PBE gives CrB-type NbB(001) surface (Cmcm) (slab thickness = 7.9 Å) (remark: doubtful) a DOS near E$_F$ (about ±0.2 eV) of 0.293 states/eV per atom.

PBE gives the (100) surface of Fe2CoNi (Imm2) (7.4 Å film) a specific surface energy of 2.17 J/m².

PBE gives Zn substituting for Cu in orthorhombic ScCuOS (Pmm2) (Zn doping level: 25%) a lattice constant a of 3.744 angstrom, a b-axis lattice constant of 4.099 angstrom, a lattice parameter c of 3.963 angstrom, an average bond length at the dopant site (4 nearest neighbors) of 2.174 angstrom and a relative change in volume per atom of 0.923 %.

r²SCAN0 predicts that monoclinic Cd$_5$ZnSe$_3$Te$_3$ (Cm) has a calculated band-gap energy of 2.13 eV.

PBEsol predicts that a neutral Al vacancy in IrRhAl2 (P4/mmm) (32-atom cell) has a DOS near E$_F$ (about ±0.4 eV) of 0.167 states/eV per atom.

revPBE predicts that a neutral H interstitial in α-cristobalite SiO2 (P41212) (24-atom cell) has a total spin moment per cell of 1 μ_B and a maximum atom-resolved spin moment of 0.891 μ_B.

HSE06 predicts that a neutral Ge-on-Si antisite defect in monoclinic Ge$_2$SiN$_4$ (P2$_1$/m) (supercell size: 28 atoms) has a calculated widest gap in the density of states around E$_F$ of 4.305 eV and a calculated energy of the lowest unoccupied state relative to the highest occupied state of 4.305 eV.

rVV10 gives Sb substituting for Te (site 4 of 5) in W2Mo2Te5SSe2 (Cm) (1 in 10) (remark: doubtful) a total spin moment per cell of 0.360 μ_B and a maximum atom-resolved spin moment of 0.050 μ_B.

PW91 predicts that the (001) surface of FeSb2 (Pnnm) (7.8 Å film) (remark: doubtful) has a work function of 4.15 eV.

PBEsol+D3(BJ) gives monoclinic ordered SnS$_{0.5}$TeSe$_{0.5}$ (P2/m) (remark: doubtful: it includes the strain energy of another functional's geometry) a mixing energy relative to Sn$_2$SSe$_3$ and Sn$_2$STe$_3$ in the P2/m structure of 19.93 meV per atom.

PBE gives a neutral S vacancy (next to 2 Re and 1 Ta) in orthorhombic TaReS$_2$Te$_2$ (Imm2) (24-atom supercell, referenced to the pure elements) (remark: doubtful: it includes the strain energy of another functional's geometry) an energy of formation of 3.72 eV.

PBE gives tetragonal SnCSi$_6$ (P$\bar{4}$2m) (remark: doubtful: it includes the strain energy of another functional's geometry) a mixing energy relative to SnSi$_3$ and CSi$_3$ in the P$\bar{4}$m2 structure of 124.5 meV per atom.

PBE predicts that a neutral W-on-S antisite defect in a sheet of WS$_2$ (supercell size: 36 atoms) (remark: doubtful) has an ionisation energy of 4.83 eV.

PBE gives rhombohedral InBP$_2$(11$\bar{2}$0) surface (R3m) (slab thickness = 7.4 Å) an electron affinity (EA) of 4.38 eV.

r²SCAN+D4 predicts that a sheet of AlCl3 (C2/m) (3 layers) has an electron band mass of 1.12 mₑ.

revPBE+D3(BJ) predicts that BaSr3Si4N8 (Cm) (remark: doubtful: it includes the strain energy of another functional's geometry) has an enthalpy of formation of -1.33 eV/atom.

LDA gives a neutral native Ag interstitial in trigonal Ag$_9$InGaBi (P3) (supercell size: 36 atoms) a DOS near E$_F$ (about ±0.4 eV) of 0.290 states/eV per atom.

WC gives a neutral H interstitial in cubic Y2O3 (Ia-3) (40-atom cell, Y-rich) (remark: doubtful: it includes the strain energy of another functional's geometry) an energy of formation of 2.06 eV.

r²SCAN predicts that monoclinic MoAs$_2$(100) surface (C2/m) (slab thickness = 11.9 Å) (remark: doubtful: it includes the strain energy of another functional's geometry) has a specific surface energy of 1.18 J/m².

LDA predicts that the (11-20) surface of MgCdSe2 (P3m1) (8.6 Å film) (remark: doubtful: it includes the strain energy of another functional's geometry) has a specific surface energy of 0.44 J/m².

SevenNet-l3i5 (machine-learned potential) gives orthorhombic ordered Hf$_{0.5}$Ti$_{0.5}$Si$_2$(010) surface (Amm2) (slab thickness = 5.4 Å) a specific surface energy of 2.02 J/m².

PET-OMAD-S+D3(BJ) (machine-learned potential) gives tetragonal ordered ZnSi$_{0.5}$Ge$_{0.5}$As$_2$ (I$\bar{4}$) an atomic volume of 21.2 Å3/atom.

vdW-DF-cx gives a sheet of GeBi2Te4 (R-3m) (2 layers) an ionisation energy of 4.93 eV.

PBEsol gives monoclinic MnFe$_5$(100) surface (C2/m) (slab thickness = 10.2 Å) a magnetic moment per atom of 1.98 μ_B/atom.